Calculated properties

Formula  Space group  Case  Method  Remark  Result  observed
HfGe2(001) surface  Cmcm  7.5 Å slab  DFT-PBEsol  -  WF 4.23 eV  -
Mo3SSe4Te  Cm  -  DFT (LDA)  doubtful  CBM effective mass 0.56 m_0  -
TaNb5N6  Pmm2  neutral vacancy on the nitrogen sublattice (site 1 of 4), 24 atoms per supercell, pure elements as reference  DFT-PBEsol  -  formation energy E_f 5.01 eV  -
TiSnSe4  C2/m  -  MACE-MPA-0 (machine-learned potential)  doubtful: it includes the strain energy of another functional's geometry  heat of formation -0.67 eV per atom  -
Hf3S5Se  Cm  two-dimensional (2D) nanosheet, 1-layer-thick film  rVV10  doubtful: it includes the strain energy of another functional's geometry  heat of formation -1.54 eV per atom  -
Mg2ZnO3  P-3m1  neutral hydrogen interstitial, in-plane biaxial strain of +3%, (0001) orientation (pseudocubic {111}), 24-atom simulation cell, elemental phases as reference  LAK  doubtful: it includes the strain energy of another functional's geometry  formation energy E_f 3.46 eV  -
Ge2Al2S5  P-3m1  two-dimensional (2D) nanosheet, 2-layer stack  vdW-DF-C09  doubtful  density of states N(E) averaged over approximately EF ± 0.2 eV 0.041 states/eV per atom  -
ordered Al0.5Ga0.5P  P-4m2  -  SevenNet-l3i5 (machine-learned potential)  -  volume 20.8 Å³ per atom  -
MgZnRh4O8  F-43m  -  DFT-PBE  -  transverse sound velocity vt of the polycrystalline aggregate 2.929 km/s; ΘD (elastic) 435.4 K; directional harmonic mean hole mass ⟨1/mh*⟩⁻¹ 2.380 m_0  -
Li2AgIn(110) surface  F-43m  4.6 Å slab  DFT-r2SCAN  doubtful: it includes the strain energy of another functional's geometry  E_surf 0.77 J/m2  -
PbSnSSe  R3m  -  PET-MAD-S 1.6 (machine-learned potential)  -  volume 27.1 Å³ per atom  -
LaYTa2O8  C2  -  DFT-PBEsol  -  directional harmonic mean hole mass ⟨1/mh*⟩⁻¹ 2.056 m_0  -
Pb4S2SeTe  C2/m  -  DFT-r2SCAN  -  volume 29.3 Å³ per atom  -
Hf3Zr4N7  P-1  carbon on the nitrogen site (next to 6 Zr), 1 in every 14 substituted  DFT-r2SCAN  -  a 3.227 Å; b-axis lattice constant 7.225 Å; lattice parameter c 7.936 Å; mean distance between the dopant and its 6 nearest neighbours 2.259 Å; lattice volume change on a per-atom basis 0.647 %  -
CdZn2S2Se(100) surface  I-4m2  5.9 Å slab  DFT-PBEsol  -  ionization potential (IP) 5.71 eV  -
HfTaNb2N4  Pmm2  neutral vacancy on the hafnium sublattice, cell size N_atoms = 32  DFT (LDA)  -  density of states N(E) averaged over approximately EF ± 0.4 eV 0.302 states/eV per atom  -
WS2  -  N substituting for S in a sheet, 1 in 24  DFT-PBEsol  -  calculated largest spacing between adjacent energy levels near the Fermi level 1.458 eV; calculated energy gap between occupied and unoccupied states 0.113 eV  -
PbGe  F-43m  -  DFT (LDA)  -  density of states N(E) averaged over approximately EF ± 0.4 eV 0.172 states/eV per atom; max. Γ phonon freq. (computed cell) 188.0 cm-1  -
BaCdSbF  P4/nmm  (100) surface, 6.8 Å film  DFT-PBEsol  -  conduction band minimum below the vacuum level 2.86 eV  -
Ni2AlBi(100) surface  Pmn21  3.9 Å slab  DFT (LDA)  -  mean NN distance 2.351 Å; geometric slab thickness excluding atomic radii 3.485 Å; shortest interatomic distance 2.286 Å  -
TiIrSi2(010) surface  P21/m  6.0 Å slab  PET-OMat-S (machine-learned potential)  -  E_surf 1.38 J/m2  -
FeCoNi  Imm2  -  DFT-PBEsol  -  volume 10.7 Å³ per atom  -
TiNbAlC  P-6m2  Ge substituting for Al (next to 6 Al and 6 Ti), 1 in 8  DFT-PBEsol  -  density of states N(E) averaged over approximately EF ± 0.4 eV 0.344 states/eV per atom  -
Si2GeN4  P1  antimony on the germanium site (site 2 of 4), 1 in every 4 substituted  DFT-r2SCAN  doubtful: it includes the strain energy of another functional's geometry  ΔE_sub 4.06 eV  -
ordered KCl0.75Br0.25  R-3m  strontium on the potassium site (next to 6 Cl), +1% (0001) biaxial strain ({111} of the parent cubic lattice), 1 out of 16 replaced  DFT-PBE  doubtful: it includes the strain energy of another functional's geometry  ΔE_sub 0.97 eV  -
NaPd3(100) surface  I4/mmm  5.9 Å slab  DFT-PBEsol  -  WF 4.00 eV  -
ordered Ge2.5Si0.5N4  I-4  neutral vacancy on the germanium sublattice (site 2 of 2), 28 atoms per supercell, pure elements as reference  PET-OMat-S (machine-learned potential)  -  formation energy E_f 7.65 eV  -
B2 ScRu(110) surface  -  13.6 Å slab  DFT-PBE  -  E_surf 1.85 J/m2  -
Sn4Si3Ge  Cm  -  DFT-PBE  doubtful  ΘD (elastic) 291.1 K  -
PdAuIn4Sb4(010) surface  C222  11.8 Å slab  DFT-PBEsol  -  E_surf 0.41 J/m2  -
Ta2O5(010) surface  Cmmm  12.9 Å slab  DFT (LDA)  -  E_surf 0.92 J/m2  -
Mg2GeO4  I-42d  -  MACE-MPA-0+D3(BJ) (machine-learned potential)  -  isotropic shear modulus μ (Hill approximation) 36.29 GPa; Young's modulus E in the Hill approximation 94.83 GPa; C11 103.7 GPa; C12 76.27 GPa; C13 63.34 GPa; C33 121.8 GPa  Mg2GeO4 (spinel, Fd-3m): shear modulus 110 GPa (single crystal, 298 K)